| crystal | space group | theory | remark | enthalpy of mixing ΔH_mix from the Cmcm end members Mg3Ga and Cd3Ga [meV/atom] |
|---|---|---|---|---|
| MgCd2Ga | Cmcm | vdW-DF3-opt1 | doubtful: it includes the strain energy of another functional's geometry | -39.76 |